[r2SCAN] Sr2LaPd9 [P6_3/mmc]: reflectance (λ = 450 nm) = 53 %, reflectance (λ = 550 nm) = 55 %, reflectance (λ = 633 nm) = 56 %, reflectance (λ = 650 nm) = 57 %
[r2SCAN] TiMnRuGe [I-4m2]: reflectance (λ = 450 nm) = 51 %, reflectance (λ = 550 nm) = 50 %, reflectance (λ = 633 nm) = 52 %, reflectance (λ = 650 nm) = 51 %
[r2SCAN] Mg6RhPd2 [P-3m1]: reflectance (λ = 450 nm) = 57 %, reflectance (λ = 550 nm) = 59 %, reflectance (λ = 633 nm) = 63 %, reflectance (λ = 650 nm) = 64 %
[r2SCAN] Hf5Si3 [I4/mcm]: reflectance (λ = 450 nm) = 45 %, reflectance (λ = 550 nm) = 48 %, reflectance (λ = 633 nm) = 47 %, reflectance (λ = 650 nm) = 47 %
[r2SCAN] Y3Zn8Ga3 [Immm]: reflectance (λ = 450 nm) = 54 %, reflectance (λ = 550 nm) = 59 %, reflectance (λ = 633 nm) = 61 %, reflectance (λ = 650 nm) = 62 %
[r2SCAN] Y3Zn4Ga4 [Immm]: reflectance (λ = 450 nm) = 42 %, reflectance (λ = 550 nm) = 40 %, reflectance (λ = 633 nm) = 48 %, reflectance (λ = 650 nm) = 50 %
[r²SCAN+rVV10] AgNb2Te4 [Pm]: reflectance (λ = 450 nm) = 41 %, reflectance (λ = 550 nm) = 37 %, reflectance (λ = 633 nm) = 35 %, reflectance (λ = 650 nm) = 36 %
[r2SCAN] NiAuZn2 [I4/mmm]: reflectance (λ = 450 nm) = 54 %, reflectance (λ = 550 nm) = 48 %, reflectance (λ = 633 nm) = 56 %, reflectance (λ = 650 nm) = 57 %